According to r2SCAN meta-GGA, BaSrSn2Se6 (Imm2) has a formation energy of -1.07 eV/atom.

At the r2SCAN meta-GGA level, ordered Sn0.125Si0.375Ge0.5 (Pmm2) ((001)-plane biaxial strain: +2%) shows a lowest optical phonon at the zone centre (negative if imaginary) of 69.92 cm⁻¹.